With r2SCAN meta-GGA, we obtain for Ni8SiB2 in C2/m a L* value of 80, a CIE 1976 a* coordinate of 1, a CIE b* of 6 and a C*_ab of 6.
Calculations on Sc3CF3 in R-3 with r²SCAN+rVV10 yield a L* value of 56, a CIE 1976 a* coordinate of -9, a CIE b* of -7 and a C*_ab of 11.
With r2SCAN meta-GGA, we obtain for Sr2Ir3AgSb4 in P-4m2 a L* value of 70, a CIE 1976 a* coordinate of 4, a CIE b* of 8 and a C*_ab of 9.
With r²SCAN+rVV10, we obtain for NiSnSe4 in C2/m a L* value of 72, a CIE 1976 a* coordinate of 8, a CIE b* of 12 and a C*_ab of 15.